Crystal & Space group & Functional & Mean Bader charge (N) [e] & Mean Bader charge (H) [e] & Mean Bader charge (Zr) [e] & Mean Bader charge (O) [e] & Mean Bader charge (F) [e] \\
\hline
NH4ZrF5·H2O & P21/c & r2SCAN+rVV10 & -1.16 & 0.56 & 2.88 & -1.26 & -0.76 \\